Within ωB97M-V//ωB97X-D3(BJ), the gas-phase dissociation EtSH → CH2CH2SH + H (parent molecule: ethanethiol) (remark: not checked against measurements) is found to have a BDE(0 K) of 4.26 eV.

the dissociation of gaseous YCl3(CO) into YCl3 and CO was studied in B2GP-PLYP-D3(BJ)//ωB97X-D3(BJ) (remark: not checked against measurements), where its BDE(0 K) equals 0.66 eV.